{"formula": "HfTaN", "sg": "P4/nmm, #129", "xc": "r2SCAN", "plasma energy [eV]": 5.1, "root mean square Fermi speed [×10⁶ m/s]": 0.57, "coupling weighted logarithmic mean phonon energy [meV]": 19, "coupling weighted root mean square phonon energy [meV]": 30, "lambda times mean square phonon energy [meV²]": 580, "phonon energy below which half of lambda lies [meV]": 15}
{"formula": "ScGe", "sg": "Cmcm, #63", "xc": "r2SCAN", "plasma energy (a) [eV]": 2.2, "plasma energy (b) [eV]": 3.1, "plasma energy (c) [eV]": 5.8}